Calculated properties

wurtzite manganous oxide by r²SCAN+U => rigidity modulus 26 GPa, Young modulus 72 GPa [lab value: MnO (Fm-3m): shear modulus = 67 GPa (polycrystal, 298 K), Young's modulus = 176 GPa (polycrystal, 298 K)]
Mg4Sb2O9 [P-3c1] by HSE06 hybrid DFT => theoretical direct gap E_g^dir 3.93 eV, theoretical electronic band gap E_g with SOC included 3.92 eV, crystallographic density D_x 4.95 g/cm3, ΔE vs. competing phases 38 meV per atom